PBE run on orthorhombic Na2CrO4 (Cmcm) (remark: doubtful) finished: lowest q = 0 optical phonon frequency ν_opt (minus sign if imaginary) = 51.47 cm⁻¹